Simulation summary

formula & symmetry & system & theory & remark & result & measured \\
\hline
Pd2Ni5Mn & I4/mmm & - & DFT (PBEsol) & - & volume 12 Å³/atom & - \\
C2H4P4 & Cc & at 1.5 GPa & r2SCAN+D3(BJ) & - & lowest optical phonon at the zone centre (negative if imaginary) 23.78 cm⁻¹ & - \\
Ni2Cr & Pnma & - & MACE-MPA-0 (machine-learned potential) & - & shear modulus (Hill average) 91.72 GPa; Young's modulus (Hill average) 234.7 GPa; Poisson's ratio (Hill average) 0.280; longitudinal speed of sound in a polycrystal 5.969 km/s; transverse speed of sound in a polycrystal 3.302 km/s; elastic Debye temperature 490.3 K & - \\
SnCoSc2 & P4/mmm & - & HISS & doubtful & largest spin moment on one atom 1.750 μB & - \\
Al3Ga4As7 & R3 & - & HSE06 hybrid DFT & - & volume 23 Å³/atom & - \\
BiTiBaNaO6 & F-43m & +0.5% biaxial strain in the (001) plane & GW (G0W0@PBE) & - & theoretical smallest direct gap 2.378 eV & - \\
AgBiSe2 & P-421m & - & DFT (PBEsol) & - & shear modulus (Hill average) 16.46 GPa; Young's modulus (Hill average) 44.66 GPa; elastic constant C11 76.72 GPa; elastic constant C12 54.98 GPa; elastic constant C13 43.39 GPa & - \\
MgZn3O & Pm-3m & - & HSEsol+SOC & - & theoretical band gap 0.0 eV & - \\
Cu5Pt2Ni & Pmmm & - & DFT (PBEsol) & - & formation energy -0.1 eV/atom & - \\
MnAl2Ge & Cmcm & - & PET-OMat-S (machine-learned potential) & - & shear modulus (Hill average) 61.15 GPa; Young's modulus (Hill average) 156.6 GPa; Poisson's ratio (Hill average) 0.280; longitudinal speed of sound in a polycrystal 6.274 km/s; transverse speed of sound in a polycrystal 3.466 km/s; elastic Debye temperature 468.3 K & - \\
PdNO2F6 & Cmmm & - & r2SCAN+D3(BJ) & - & theoretical band gap 0.0 eV & - \\
HgZnSn2Sb4 & Aem2 & - & DFT (PBEsol) & - & density of states within about 0.4 eV of the Fermi level 0.149 states/eV per atom; energy relative to the I-4 order 14.51 meV/atom & - \\
Mg4CdSe3Te2 & Cm & - & MACE-MPA-0 (machine-learned potential) & - & formation energy -1.0 eV/atom & - \\
AlSiO3 & P-31m & - & DFT (PBEsol) & - & hole mass (harmonic mean over directions) 0.819 m_e & - \\
AsOFCl2 & P21/c & - & MN12-SX & - & theoretical band gap 5.1 eV & - \\
SiMnSe4 & C2/m & +0.5% biaxial strain in the (100) plane & optB86b-vdW & - & magnetic moment 0.5 μB/atom & - \\
TiZnCu2S2Se2 & Aem2 & - & PET-OMat-S (machine-learned potential) & - & bulk modulus 65 GPa & - \\
NaAlSe2 & I-42d & +1.6% uniaxial strain along [110] & DD-PBE0 & - & theoretical smallest direct gap 4.215 eV & - \\
CoSc3Hf3Sb2 & P-62m & - & DFT-LDA & - & formation energy -0.6 eV/atom & - \\
CuCs2F4 & I4/mmm & - & DFT (PBEsol) & - & theoretical band gap 0.0 eV & - \\
wolframite nickel tungstate & - & spins up-down-up-down & HSE06 hybrid DFT & - & theoretical band gap 3.8 eV & NiWO4 (wolframite, P2/c): band gap 2.97 eV \\
PtLi2Cl6 & Fm-3m & - & DFT (PBEsol) & without LO-TO splitting & highest zone-center phonon 366 cm-1 & - \\
Ti3SrBa2O9 & Cm & - & rigid-ion Morse (force field) & doubtful; without LO-TO splitting & highest zone-center phonon 695 cm-1 & - \\
Sc6TeSe & Amm2 & +3% biaxial strain in the (001) plane, other dimensions held & DFT (PBEsol) & - & energy relative to the unstrained cell 21.16 meV/atom; mean in-plane stress, positive in tension 4.770 GPa & - \\
Ni3HfSi4 & Pm & - & r2SCAN-L & - & formation energy -0.3 eV/atom & - \\
α-sodium monouranate & - & +3% shear strain between [010] and [100] & DFT (PBEsol) & - & hole mass (harmonic mean over directions) 3.474 m_e; energy relative to the unstrained cell 1.076 meV/atom; shear stress 0.825 GPa & - \\
Nb2Ti3C4 & C2/m & -3.6% biaxial strain in the (010) plane & r2SCAN meta-GGA & - & density of states within about 0.2 eV of the Fermi level 0.321 states/eV per atom; energy relative to the unstrained cell 53.63 meV/atom; mean in-plane stress, positive in tension -21.43 GPa & - \\
ZnIrFe2 & Cmmm & spins 120° spiral & HSE06 hybrid DFT & - & density of states within about 0.4 eV of the Fermi level 0.321 states/eV per atom; largest spin moment on one atom 3.185 μB & - \\
Co2W4Nb5Ta & I4mm & - & MGGAC & - & theoretical band gap 0.0 eV & - \\
auricupride (Cu3Au) & - & - & WC & - & Poisson's ratio (Hill average) 0.357; longitudinal speed of sound in a polycrystal 4.353 km/s; transverse speed of sound in a polycrystal 2.054 km/s; elastic Debye temperature 293.5 K & Debye temperature 285 K (calorimetric, ordered) \\
HfSnPtS6 & P312 & - & rev-vdW-DF2 & - & volume 22 Å³/atom & - \\
Cd3HgS3Se & P4/mmm & - & PET-MAD-S 1.6 (machine-learned potential) & - & elastic constant C44 31.62 GPa; Poisson's ratio (Hill average) 0.313; longitudinal speed of sound in a polycrystal 4.072 km/s; transverse speed of sound in a polycrystal 2.126 km/s; elastic Debye temperature 256.1 K & - \\